DFT results

formula & case & theory & remark & result \\
\hline
aqueous-phase complexation reaction WO$_{2}$(OH)$_{2}$(H$_{2}$O)$_{2}$ + C$_{3}$H$_{4}$O$_{4}$ ⇌ WO$_{2}$(C$_{3}$H$_{3}$O$_{4}$)(OH)(H$_{2}$O) + 2 H$_{2}$O & ligand, in any protonation state: malonate & ωB97M-V/SMD//B3LYP-D4 with 12 explicit outer waters plus a DLPNO-CCSD(T) correction found without them & not checked against measurements, and ωB97M-V/SMD's mean absolute error on binding constants is 1.8 log units & common logarithm of the reaction equilibrium constant at 25 °C 1.3 \\
Cl⁻ substitution at [WO$_{2}$Cl(OH)$_{3}$]²⁻ in water (consuming H⁺ and giving [WO$_{2}$Cl$_{2}$(OH)$_{2}$]²⁻ + H$_{2}$O) & - & ωB97M-V/SMD//B3LYP-D4 with no outer waters and a literature proton hydration energy & not checked against measurements, and ωB97M-V/SMD's mean absolute error on binding constants is 8.1 log units & common logarithm of the reaction equilibrium constant at 25 °C 9.1; standard reaction free energy ΔG° at 25 °C -52.0 kJ/mol \\
the aqueous equilibrium [Hf(OH)6]²⁻ + C2H5NO2 ⇌ [Hf(C2H4NO2)(OH)5]²⁻ + H2O & ligand, in any protonation state: glycinate & PBE0-D3(BJ)/SMD//B3LYP-D4 with no outer waters & not checked against measurements, and ωB97M-V/SMD's mean absolute error on binding constants is 8.1 log units & common logarithm of the reaction equilibrium constant at 25 °C 4.0 \\
reaction of [Si(OH)$_{4}$] with C$_{6}$H$_{6}$O in water to give [Si(C$_{6}$H$_{5}$O)(OH)$_{3}$] and H$_{2}$O & ligand, in any protonation state: phenolate & ωB97M-V/SMD//B3LYP-D4 with 12 explicit outer waters plus a DLPNO-CCSD(T) correction found without them & not checked against measurements, and ωB97M-V/SMD's mean absolute error on binding constants is 1.8 log units & common logarithm of the reaction equilibrium constant at 25 °C -1.9 \\
the aqueous equilibrium [HfF(OH)5]²⁻ + HF ⇌ [HfF2(OH)4]²⁻ + H2O & - & LC-ωPBE-D3(BJ)/SMD//B3LYP-D4 with no outer waters & not checked against measurements, and ωB97M-V/SMD's mean absolute error on binding constants is 8.1 log units & common logarithm of the reaction equilibrium constant at 25 °C 13.9 \\
reaction of [CrO$_{2}$F$_{2}$(OH)]⁻ with HF in water to give [CrO$_{2}$F$_{3}$]⁻ and H$_{2}$O & - & r²SCAN-D4/SMD//B3LYP-D4 with no outer waters & not checked against measurements, and ωB97M-V/SMD's mean absolute error on binding constants is 8.1 log units & common logarithm of the reaction equilibrium constant at 25 °C 5.6 \\
reaction of [Si(C$_{2}$H$_{4}$NO$_{2}$)(OH)$_{3}$] with C$_{2}$H$_{5}$NO$_{2}$ in water to give [Si(C$_{2}$H$_{4}$NO$_{2}$)$_{2}$(OH)$_{2}$] and H$_{2}$O & ligand, in any protonation state: glycinate & ωB97M-V/C-PCM//B3LYP-D4 with no outer waters & not checked against measurements, and ωB97M-V/SMD's mean absolute error on binding constants is 8.1 log units & common logarithm of the reaction equilibrium constant at 25 °C 2.9 \\
reaction of [AsO$_{2}$(OH)$_{2}$]⁻ with C$_{2}$H$_{4}$O$_{2}$ in water to give [AsO$_{2}$(C$_{2}$H$_{3}$O$_{2}$)(OH)]⁻ and H$_{2}$O & ligand, in any protonation state: acetate & PBE0-D3(BJ)/SMD//B3LYP-D4 with 12 explicit outer waters & not checked against measurements, and ωB97M-V/SMD's mean absolute error on binding constants is 1.8 log units; a species may have a lower form & common logarithm of the reaction equilibrium constant at 25 °C -5.2 \\
aqueous-phase complexation reaction Ti(OH)$_{4}$(H$_{2}$O)$_{2}$ + C$_{2}$H$_{2}$O$_{4}$ ⇌ Ti(C$_{2}$O$_{4}$)(OH)$_{2}$(H$_{2}$O)$_{2}$ + 2 H$_{2}$O & ligand, in any protonation state: oxalate & DLPNO-CCSD(T)/CBS//B3LYP-D4 plus ωB97M-V/SMD solvation with no outer waters & not checked against measurements, and ωB97M-V/SMD's mean absolute error on binding constants is 8.1 log units & common logarithm of the reaction equilibrium constant at 25 °C 15.8 \\
the aqueous equilibrium [As(OH)3] + C2H5NO2 ⇌ [As(C2H4NO2)(OH)2] + H2O & ligand, in any protonation state: glycinate & LC-ωPBE-D3(BJ)/SMD//B3LYP-D4 with no outer waters & not checked against measurements, and ωB97M-V/SMD's mean absolute error on binding constants is 8.1 log units & common logarithm of the reaction equilibrium constant at 25 °C -6.7 \\
the aqueous equilibrium [WOF5(OH)]²⁻ + HF ⇌ [WOF6]²⁻ + H2O & - & LC-ωPBE-D3(BJ)/SMD//B3LYP-D4 with no outer waters & not checked against measurements, and ωB97M-V/SMD's mean absolute error on binding constants is 8.1 log units & common logarithm of the reaction equilibrium constant at 25 °C 7.9 \\
reaction of [Zr(OH)$_{4}$(H$_{2}$O)$_{2}$] with C$_{2}$H$_{4}$O$_{3}$ in water to give [Zr(C$_{2}$H$_{2}$O$_{3}$)(OH)$_{2}$(H$_{2}$O)$_{3}$] and H$_{2}$O & ligand, in any protonation state: glycolate & r²SCAN-D4/SMD//B3LYP-D4 with no outer waters & not checked against measurements, and ωB97M-V/SMD's mean absolute error on binding constants is 8.1 log units & common logarithm of the reaction equilibrium constant at 25 °C 6.1 \\
reaction of [MoO(O$_{2}$)$_{2}$(H$_{2}$O)$_{2}$] with H$_{2}$O$_{2}$ in water to give [MoO(H$_{2}$O$_{2}$)(O$_{2}$)$_{2}$(H$_{2}$O)] and H$_{2}$O & ligand, in any protonation state: peroxide & ωB97M-V/SMD//B3LYP-D4 with 12 explicit outer waters plus a DLPNO-CCSD(T) correction found without them & not checked against measurements, and ωB97M-V/SMD's mean absolute error on binding constants is 1.8 log units & common logarithm of the reaction equilibrium constant at 25 °C -3.1 \\
aqueous-phase conversion of [NbO(OH)4(H2O)]⁻ to [NbOF(OH)3(H2O)]⁻ by HF with release of H2O & - & PBE0-D3(BJ)/SMD//B3LYP-D4 with 12 explicit outer waters & not checked against measurements, and ωB97M-V/SMD's mean absolute error on binding constants is 1.8 log units & common logarithm of the reaction equilibrium constant at 25 °C 5.2 \\
reaction of [SiO(OH)$_{3}$]⁻ with H$_{4}$SiO$_{4}$ in water to give [Si(H$_{2}$SiO$_{4}$)(OH)$_{3}$]⁻ and H$_{2}$O & ligand, in any protonation state: silicate & DLPNO-CCSD(T)/CBS//B3LYP-D4 plus ωB97M-V/SMD solvation with no outer waters & not checked against measurements, and ωB97M-V/SMD's mean absolute error on binding constants is 8.1 log units & common logarithm of the reaction equilibrium constant at 25 °C 3.2 \\
aqueous-phase ligand substitution step [SiO$_{2}$(OH)$_{2}$]²⁻ + C$_{3}$H$_{6}$O$_{3}$ ⇄ [SiO(C$_{3}$H$_{4}$O$_{3}$)(OH)$_{2}$]²⁻ + H$_{2}$O & ligand, in any protonation state: L-lactate & ωB97M-V/SMD//B3LYP-D4 with 12 explicit outer waters plus a DLPNO-CCSD(T) correction found without them & not checked against measurements, and ωB97M-V/SMD's mean absolute error on binding constants is 1.8 log units & common logarithm of the reaction equilibrium constant at 25 °C 7.1 \\
aqueous-phase ligand exchange between [RuF3(OH)(H2O)2] and HF yielding [RuF4(H2O)2] + H2O & - & PBE0-D3(BJ)/SMD//B3LYP-D4 with 12 explicit outer waters & not checked against measurements, and ωB97M-V/SMD's mean absolute error on binding constants is 1.8 log units & common logarithm of the reaction equilibrium constant at 25 °C -1.5 \\
aqueous-phase ligand exchange between [RuF(OH)3(H2O)2] and HF yielding [RuF2(OH)2(H2O)2] + H2O & - & ωB97M-V/SMD//B3LYP-D4 with no outer waters & not checked against measurements, and ωB97M-V/SMD's mean absolute error on binding constants is 8.1 log units & common logarithm of the reaction equilibrium constant at 25 °C 4.3; standard reaction free energy ΔG° at 25 °C -24.5 kJ/mol \\
reaction [MoO$_{4}$]²⁻ + H$_{3}$PO$_{4}$ ⇌ [MoO$_{2}$(PO$_{4}$)(OH)(H$_{2}$O)]²⁻ in aqueous solution & ligand, in any protonation state: phosphate & ωB97M-V/SMD//B3LYP-D4 with no outer waters & not checked against measurements, and ωB97M-V/SMD's mean absolute error on binding constants is 8.1 log units & common logarithm of the reaction equilibrium constant at 25 °C 6.9; standard reaction free energy ΔG° at 25 °C -39.2 kJ/mol \\
the aqueous equilibrium [PtCl4(OH)2]²⁻ + Cl⁻ + H⁺ ⇌ [PtCl5(OH)]²⁻ + H2O & - & PBE0-D3(BJ)/SMD//B3LYP-D4 with no outer waters and a literature proton hydration energy & not checked against measurements, and ωB97M-V/SMD's mean absolute error on binding constants is 8.1 log units & common logarithm of the reaction equilibrium constant at 25 °C 14.7 \\
aqueous equilibrium [MoOF2(OH)2]⁻ + HF ⇌ [MoOF3(OH)(H2O)]⁻ & - & ωB97M-V/C-PCM//B3LYP-D4 with no outer waters & not checked against measurements, and ωB97M-V/SMD's mean absolute error on binding constants is 8.1 log units & common logarithm of the reaction equilibrium constant at 25 °C 6.7 \\
aqueous equilibrium [Sb(OH)3] + HSO4⁻ + H⁺ ⇌ [Sb(SO4)(OH)(H2O)2] & ligand, in any protonation state: sulfate & PBE0-D3(BJ)/SMD//B3LYP-D4 with no outer waters and a literature proton hydration energy & not checked against measurements, and ωB97M-V/SMD's mean absolute error on binding constants is 8.1 log units & common logarithm of the reaction equilibrium constant at 25 °C -2.0 \\
reaction [Ge(OH)$_{4}$] + Cl⁻ + H⁺ ⇌ [GeCl(OH)$_{3}$] + H$_{2}$O in aqueous solution & - & ωB97M-V/SMD//B3LYP-D4 with 12 explicit outer waters & not checked against measurements, and ωB97M-V/SMD's mean absolute error on binding constants is 1.8 log units & common logarithm of the reaction equilibrium constant at 25 °C -2.9; standard reaction free energy ΔG° at 25 °C 16.5 kJ/mol \\
the aqueous equilibrium [Ge(HO2)(OH)4]⁻ + H2O2 ⇌ [Ge(HO2)2(OH)3]⁻ + H2O & ligand, in any protonation state: peroxide & ωB97M-V/C-PCM//B3LYP-D4 with no outer waters & not checked against measurements, and ωB97M-V/SMD's mean absolute error on binding constants is 8.1 log units & common logarithm of the reaction equilibrium constant at 25 °C 0.4 \\